DFT results

| formula | space group | case | functional | conduction band minimum below the vacuum level [eV] |
|---|---|---|---|---|
| scheelite-type CaMoO4 (001) | I41/a, tetragonal | slab thickness = 11.3 Å | LDA | 4.47 |